According to SCAN, In4C3 (R-3m) has a computed band gap of 0.00 eV.
At the r²SCAN level, Ni3Ge (Imma) (keeping the Pt3Ge lattice) shows a computed band gap of 0.00 eV.
According to HSE06, Zr3Cu4SiGe (P-6) has a computed band gap of 0.00 eV.
At the PBEsol level, ZrW2TaC4 (C2/m) shows a computed band gap of 0.00 eV.
At the r²SCAN level, Sr2Ca2Sb2Te (I4/mmm) shows a computed band gap of 1.00 eV.
At the TPSS level, Sn4Cd2S3Te3 (P3m1) (on the lattice of Sn4Ge2S3Te3) shows a computed band gap of 0.00 eV.
According to HSE06+D3(BJ), C6H9N3S2 (P21) (+3% equibiaxial strain in (001), other strain components zero) (remark: doubtful: the cell isn't fully relaxed) has a computed band gap of 2.92 eV.
According to PBEsol, ordered HgSe0.8Te0.2 (R3m) has a computed band gap of 0.00 eV.